We ran HSE06 on CaCu4In in F-43m (+1.5% uniaxial strain along [001], other dimensions held) and found that its DOS near E$_{F}$ (about ±0.2 eV) is 0.394 states/eV per atom, its energy relative to the unstrained structure is 1.326 meV atom⁻¹ and its uniaxial stress (tension positive) is 1.727 GPa.
When HfTiO4 in I41md (+3.6% uniaxial strain along [001]) is calculated with r²SCAN, the minimum optical phonon frequency ω$_{min}$ at the Γ point (imaginary modes negative) is -70.78 cm⁻¹.
When ordered Cs$_{0.5}$Na$_{0.5}$NbO$_{3}$ in Pm is calculated with LDA, the ⟨ε$_{∞}$⟩ is 4.356 and the long-wavelength refractive index n$_{∞}$ averaged over polarisation directions is 2.087.
We ran HSE06 on Ag$_{2}$LiAsTe$_{4}$ in I-4 and found that its atomic volume is 31.1 Å3/atom.